compound & symmetry & method & frequency of the strongest IR mode [cm-1] & infrared intensity I$_{IR}$ of the strongest IR-active phonon [km/mol] & total IR intensity [km/mol] & ω$_{LO}$,max [cm-1] \\
\hline
orthorhombic Ba$_{2}$YInTe$_{5}$ & No. 36 & r2SCAN+rVV10 and r2SCAN & 130 & 411 & 1586 & 202 \\
rhombohedral Sr$_{3}$InRhO$_{6}$ & No. 167 & DFT (r2SCAN) & 527 & 1142 & 6105 & 601 \\
monoclinic La(CN$_{2}$)Cl & No. 11 & DFT (r2SCAN) & 2058 & 4445 & 6076 & 2178 \\
cubic CaCu$_{3}$Fe$_{2}$Sb$_{2}$O$_{12}$ & No. 201 & r2SCAN+U and HSE06 & 490 & 5085 & 16556 & 728 \\
Li2NiO3 & C2/m & r2SCAN+U & 571 & 617 & 3585 & 697 \\
Hf(H2PO4)(PO4)·2H2O & P21 & r2SCAN+rVV10 and r2SCAN & 3081 & 2302 & 20440 & 3628 \\
Al4CO4 & Cmc21 & DFT (r2SCAN) & 661 & 1082 & 6956 & 954 \\
defect chalcopyrite ZnGa2Te4 & I-4 & r2SCAN+rVV10 and r2SCAN & 197 & 275 & 1058 & 226 \\
triclinic Li$_{2}$C$_{2}$N$_{8}$·2H$_{2}$O & No. 2 & r2SCAN+rVV10 and r2SCAN & 3196 & 7556 & 12772 & 3325 \\
monoclinic GaH$_{2}$(BH$_{4}$) & No. 15 & r2SCAN+rVV10 and r2SCAN & 2185 & 667 & 3824 & 2531 \\
monoclinic BiS$_{2}$ & No. 4 & r2SCAN+rVV10 and r2SCAN & 81 & 763 & 1793 & 488 \\
monoclinic KPrSiSe$_{4}$ & No. 4 & r2SCAN+rVV10 and r2SCAN & 455 & 340 & 1423 & 474 \\